Calculated properties

Compound	Case	Theory	Remark	Valence-band-edge spin splitting ΔE_v (minority − majority) [eV]
2H-MoTe2 (P63/mmc) with 12.5% of the Mo atoms replaced by Nb (1.6×10²¹ cm⁻³)	bulk layered crystal, periodic array of neutral dopants, at the undoped r2SCAN+rVV10 lattice, no spin-orbit coupling	LAK on r2SCAN+rVV10 geometries	not checked against measurements	0.097